Simulation summary

TaC (F-43m) was studied in r2SCAN meta-GGA, where its lattice constant a equals 4.812 Å, its density equals 11.50 g/cm³, its mean distance to the nearest neighbour equals 2.084 Å and its shortest distance between two atoms equals 2.084 Å. In the lab, TaC (Fm-3m) shows a density of 14.7 g/cm³ (ceramic, bulk density).

the CoAl3(11-20) surface (R-3m) (4.2 Å thick layer) was studied in DFT (PBEsol), where its mean distance to the nearest neighbour equals 2.463 Å, its distance between the film's outermost nuclei equals 2.976 Å and its shortest distance between two atoms equals 2.195 Å.

Within DFT (PBEsol), the (010) surface of Al2GeSiO7 (Cm) (3.9 Å film) is found to have an ionization energy of 5.73 eV.

Within DFT (PBE), a beryllium dopant on an aluminum site (BeAl) in CuPt-ordered Ga0.5Al0.5As (1-in-7 replacement) is found to have a computed widest gap near the Fermi level of 0.773 eV and a computed gap between filled and empty levels of 0.000 eV.

TiNiCu (I4mm) was studied in DFT-LDA, where its volume equals 12.0 Å³/atom.

An indium dopant on a mercury site (InHg) in SrHg (Pm-3m) (1-in-16 replacement) was studied in WC, where its density of states within about 0.4 eV of the Fermi level equals 0.607 states/eV per atom.

The (11-20) surface of SnGe2Se3 (P3m1) (6.0 Å film) was studied in AM05, where its electron affinity equals 4.02 eV.

the ordered Hf0.5Ti0.5O2(010) surface (P21212) (7.6 Å thick layer) was studied in TPSS, where its computed smallest direct gap equals 2.754 eV.

Within DFT (PBE), TeSe5 (C2) (remark: doubtful) is found to have a lattice constant c of 7.836 Å.

HfO2 (P-3m1) was studied in DFT (PBE), where its computed widest gap near the Fermi level equals 4.564 eV and its computed gap between filled and empty levels equals 4.564 eV. When HfO2 (phase not stated) is measured, the band gap is 5.65 eV (indirect).

Sn substituting for Ga in InGaO3 (P63/mmc) (1 in 6) was studied in DFT-LDA (remark: doubtful: it includes the strain energy of another functional's geometry), where its substitution energy equals 1.89 eV.

Within MACE-MPA-0 (machine-learned potential), the Pb3SSe2(11-20) surface (P-3m1) (4.3 Å thick layer) is found to have a surface energy of 0.17 J/m2.

A neutral sulfur vacancy (VS) in HP3-SiS2 (supercell of 30 atoms, under silicon-rich conditions) was studied in PET-OMAD-S (machine-learned potential), where its defect formation energy equals 1.10 eV.

Within PET-OMat-S (machine-learned potential), the RuNiGe2(001) surface (P21) (4.7 Å thick layer) is found to have a surface energy of 1.01 J/m2.

Within PET-OMat-S (machine-learned potential), an aluminum dopant on a lithium site (AlLi) in layered LiTiO2 (1-in-7 replacement) is found to have a substitution energy of 0.90 eV.

Within DFT (PBEsol), HfSnSi2O8 (I-4m2) is found to have a volume of 10.7 Å³/atom.